crystal & case & method & remark & zirconium 3d5/2 core-electron binding energy shift (ΔCEBE) from the same level in the substrate [eV] & initial-state Zr 3d5/2 chemical shift referenced to the substrate signal [eV] & final-state term of ΔE$_{B}$(Zr 3d5/2) relative to the substrate peak [eV] \\
\hline
hydroxylated monoclinic ZrO$_{2}$(-111) surface (4.5 bridging OH/nm²) & surface Zr atom (bonded to 6 O; 1.8 Å below the adsorbate-free surface's top heavy atom) beside intact adsorbed GaEt3, 0.75 nm⁻² coverage & r2SCAN ΔSCF on r2SCAN+rVV10 geometries & its lab check passed, but had no case like this; a bond of the surface opens; less sure for a transition metal in a compound & 0.02 & 0.05 & -0.03 \\